Calculated properties

formula & symmetry & functional & remark & calculated energy gap [eV] \\
\hline
Cu4ZrTe4 & I-42m & HSE06 & - & 1.94 \\
Cd2Ti4N3 & R-3m & r2SCAN & - & 0.00 \\
ilmenite-type MnO3V & P-1, triclinic & r²SCAN+U & - & 1.30 \\
B2Ni7Tb3 & P6_3/mmc, hexagonal & r2SCAN & 4f levels left out & 0.00 \\
AlF31Mg3OZn12 & Cm, monoclinic & HSE06 & - & 4.89 \\
Ba7CuNb16O48 & P1, triclinic & r²SCANh & - & 3.13 \\
Ag2Cl6Te & R-3, rhombohedral & G0W0 with spin-orbit coupling & - & 3.84 \\
cubic perovskite cesium cadmium fluoride & - & r²SCAN+rVV10 & - & 4.13 \\
K4Se4Sn & P-42_1c, tetragonal & HSE06 & - & 2.85 \\
I6SnV2 & P-31m, trigonal & r²SCAN+rVV10 & - & 1.62 \\
BaBiZr & I4/mmm, tetragonal & r²SCAN+rVV10 & - & 0.00 \\
K2O4Ti & Cmcm, orthorhombic & HSE06 & - & 4.16 \\
Hg26O28 & C2, monoclinic & HSE06 & - & 2.55 \\
O32PbSn7Sr16 & P2/m, monoclinic & r²SCANh & - & 4.03 \\
AlGe2LiN4 & Pc, monoclinic & HSE06 & - & 4.59 \\
BeB2O4 & Cc & r2SCAN & - & 8.57 \\
GaNaO4Si & P6_3, hexagonal & r2SCAN & - & 4.69 \\
Cd2O8Zr3 & C2/m, monoclinic & HSE06 & - & 4.81 \\
Ba3F2O5Sc2 & I4/mmm, tetragonal & an optimally tuned hybrid with spin-orbit coupling & - & 6.42 \\
B6Be4O13 & R3m, rhombohedral & HSE06 & - & 8.59 \\
AlGaLi2Se2Te2 & Pc, monoclinic & HSE06+D3 & - & 2.85 \\
Ba2HfO12Sr2Zr3 & Pc, monoclinic & HSE06 & - & 5.09 \\
BCsNa2O3 & Pmmn, orthorhombic & GW (G0W0 from r²SCAN) & - & 6.64 \\
MgPdSe & F-43m & r2SCAN & - & 0.00 \\
Pb3Te4 & R-3m, rhombohedral & r²SCAN+rVV10 & - & 0.00 \\
Ba2ZnO3 & Immm & HSE06 & - & 2.14 \\
wurtzite-derived MoN4Zn3 & - & evGW0 & - & 3.55 \\
BeGeN4SiZn & Pmc2_1, orthorhombic & HSE06 & - & 4.26 \\
AcInLi2Se4 & P3_121, trigonal & DD-RSH-CAM with spin-orbit coupling & - & 3.28 \\
BiO2SSb & Pnma, orthorhombic & r²SCAN+D4 & - & 2.70 \\
Th3Pt3Sb4 & I-43d & HSE06 & - & 1.35 \\
Cd18RaSSe35Zn17 & Cm, monoclinic & HSEsol & - & 1.76 \\